First-principles data

Calculations on rhombohedral ordered NaCl$_{0.5}$I$_{0.5}$ (#166) with DFT (LDA) yield a lowest q = 0 optical phonon frequency ν$_{opt}$ (minus sign if imaginary) of 85.48 1/cm.
Calculations on orthorhombic Y$_2$PF$_3$ (#65) (P = 2 GPa) with DFT-PBEsol (remark: doubtful: two programs disagree under PBEsol) yield a lowest q = 0 optical phonon frequency ν$_{opt}$ (minus sign if imaginary) of -74.68 1/cm.
With DFT-PBE, we obtain for hcp In (P63/mmc) a lowest q = 0 optical phonon frequency ν$_{opt}$ (minus sign if imaginary) of 30.80 1/cm.
With PET-MAD-S 1.6 (machine-learned potential), we obtain for zinc-blende Si$_{0.5}$Ge$_{0.5}$ (ε$_{biax}$ = +0.8% in the (110) plane) a lowest q = 0 optical phonon frequency ν$_{opt}$ (minus sign if imaginary) of 404.0 1/cm.
With PET-OMat-S (machine-learned potential), we obtain for LuPtCd2 (P4/mmm) a lowest q = 0 optical phonon frequency ν$_{opt}$ (minus sign if imaginary) of 32.03 1/cm.
Calculations on ScAlO3 (R3c) with DFT-PBEsol yield a lowest q = 0 optical phonon frequency ν$_{opt}$ (minus sign if imaginary) of 235.9 1/cm.
Calculations on monoclinic ordered Cd$_{0.8}$Zn$_{0.2}$Te (#8) with MACE-MPA-0 (machine-learned potential) yield a lowest q = 0 optical phonon frequency ν$_{opt}$ (minus sign if imaginary) of 31.28 1/cm.
With MACE-MPA-0 (machine-learned potential), we obtain for MgZn5Se6 (R3) a lowest q = 0 optical phonon frequency ν$_{opt}$ (minus sign if imaginary) of 52.06 1/cm.
Experimentally, unstrained PbI2 (P-3m1) has an electronic permittivity of 6.1 (in the basal plane, infrared reflectivity) and a refractive index of 2.7. With PBE+D3(BJ), we obtain for 2H-PbI2 (P-3m1) (-1.5% biaxial strain in the (0001) plane) a lowest q = 0 optical phonon frequency ν$_{opt}$ (minus sign if imaginary) of 63.96 1/cm, a relative permittivity ε$_r$ (electronic contribution, averaged over directions) of 6.332 and an orientationally averaged refractive index in the long-wavelength limit of 2.516.
Calculations on a two-dimensional structure of SnCuO$_2$ (biaxially strained in plane by +2.4%) with RPBE yield a lowest q = 0 optical phonon frequency ν$_{opt}$ (minus sign if imaginary) of 142.1 1/cm.
With PET-MAD-S 1.6 (machine-learned potential), we obtain for monoclinic Nb$_3$WSi$_4$ (#6) (remark: doubtful: it relaxed to a cell whose proportions differ from the given one's by over 8%) a lowest q = 0 optical phonon frequency ν$_{opt}$ (minus sign if imaginary) of 126.2 1/cm.
Calculations on a two-dimensional structure of gallium(II) sulfide (biaxially strained in plane by +3%) with DFT-PBEsol yield a lowest q = 0 optical phonon frequency ν$_{opt}$ (minus sign if imaginary) of 73.90 1/cm.
With SevenNet-l3i5 (machine-learned potential), we obtain for rhombohedral Cu$_3$AgO$_2$ (#166) (remark: doubtful: it relaxed to a cell whose proportions differ from the given one's by over 8%) a lowest q = 0 optical phonon frequency ν$_{opt}$ (minus sign if imaginary) of 35.76 1/cm.
Calculations on cubic sodium bismuthide (#225) with MACE-MPA-0 (machine-learned potential) yield a lowest q = 0 optical phonon frequency ν$_{opt}$ (minus sign if imaginary) of 69.75 1/cm.
Calculations on orthorhombic TaScMg$_2$ (#25) with DFT-PBEsol yield a lowest q = 0 optical phonon frequency ν$_{opt}$ (minus sign if imaginary) of 89.61 1/cm.
With MACE-MPA-0 (machine-learned potential), we obtain for cubic SnAg$_4$Mg (#216) a lowest q = 0 optical phonon frequency ν$_{opt}$ (minus sign if imaginary) of -38.89 1/cm.
Calculations on tetragonal SnRuPb$_2$O$_6$ (#123) with MACE-MPA-0 (machine-learned potential) yield a lowest q = 0 optical phonon frequency ν$_{opt}$ (minus sign if imaginary) of -88.15 1/cm.
With PET-OMat-S (machine-learned potential), we obtain for trigonal VCr$_5$C$_4$ (#164) a lowest q = 0 optical phonon frequency ν$_{opt}$ (minus sign if imaginary) of -90.80 1/cm.
With DFT-r2SCAN, we obtain for trigonal AlScIn$_2$O$_4$ (#164) a lowest q = 0 optical phonon frequency ν$_{opt}$ (minus sign if imaginary) of 44.59 1/cm.
Calculations on trigonal HgSiNP (#156) (+1.5% uniaxial deformation along [11$\bar{2}$0]) with DFT-PBE yield a lowest q = 0 optical phonon frequency ν$_{opt}$ (minus sign if imaginary) of 61.65 1/cm.
With PBE+D3(BJ), we obtain for 2H-tungsten diselenide (#194) (-3.6% uniaxial deformation along [0001]) a lowest q = 0 optical phonon frequency ν$_{opt}$ (minus sign if imaginary) of 33.80 1/cm and a relative permittivity ε$_r$ (electronic contribution, averaged over directions) of 14.00.
Calculations on rhombohedral ordered AlAs$_{0.5}$Sb$_{0.5}$ (#160) (ε$_{biax}$ = -1% in the (11$\bar{2}$0) plane) with DFT-PBE yield a lowest q = 0 optical phonon frequency ν$_{opt}$ (minus sign if imaginary) of 57.66 1/cm.
With MACE-MPA-0 (machine-learned potential), we obtain for NaCa4AsO3 (P-6m2, hexagonal) a lowest q = 0 optical phonon frequency ν$_{opt}$ (minus sign if imaginary) of -85.15 1/cm.
Calculations on monoclinic Sc$_2$YN$_3$ (#12) (ε$_{biax}$ = +1% in the (001) plane) with DFT-PBE yield a lowest q = 0 optical phonon frequency ν$_{opt}$ (minus sign if imaginary) of 131.7 1/cm.
With DFT-PBE, we obtain for a two-dimensional structure of ordered GeS$_{0.5}$Se$_{0.5}$ (in-plane uniaxial ε = +2%, ⊥ shortest lattice translation) a lowest q = 0 optical phonon frequency ν$_{opt}$ (minus sign if imaginary) of 72.37 1/cm.
Measurements on unstrained Li2CO3 (monoclinic, C2/c) find a refractive index of 1.43 (at 589 nm, lower of two listed values). Calculations on zabuyelite (lithium carbonate) (ε$_{biax}$ = +0.8% in the (001) plane) with DFT-PBEsol yield a lowest q = 0 optical phonon frequency ν$_{opt}$ (minus sign if imaginary) of 94.02 1/cm, a relative permittivity ε$_r$ (electronic contribution, averaged over directions) of 2.456 and an orientationally averaged refractive index in the long-wavelength limit of 1.567.
With DFT-r2SCAN, we obtain for CeB6 (Pm-3m) a lowest q = 0 optical phonon frequency ν$_{opt}$ (minus sign if imaginary) of 183.3 1/cm.
With MACE-MPA-0 (machine-learned potential), we obtain for trigonal Al$_2$Ta$_3$Ti$_3$C$_4$ (#164) a lowest q = 0 optical phonon frequency ν$_{opt}$ (minus sign if imaginary) of 60.43 1/cm.
With PET-OMat-S (machine-learned potential), we obtain for rhombohedral ordered GaP$_{0.5}$As$_{0.5}$ (#160) a lowest q = 0 optical phonon frequency ν$_{opt}$ (minus sign if imaginary) of 49.23 1/cm.
With PBE+D3(BJ), we obtain for WMoS2Se2 (P-6m2) (-1% biaxial strain in the (0001) plane) a lowest q = 0 optical phonon frequency ν$_{opt}$ (minus sign if imaginary) of 30.76 1/cm and a relative permittivity ε$_r$ (electronic contribution, averaged over directions) of 13.04.
Calculations on orthorhombic Nb$_2$S$_5$ (#59) with DFT-r2SCAN yield a lowest q = 0 optical phonon frequency ν$_{opt}$ (minus sign if imaginary) of 19.12 1/cm.
With PW91, we obtain for In2PAs (P-4m2) a lowest q = 0 optical phonon frequency ν$_{opt}$ (minus sign if imaginary) of 54.27 1/cm.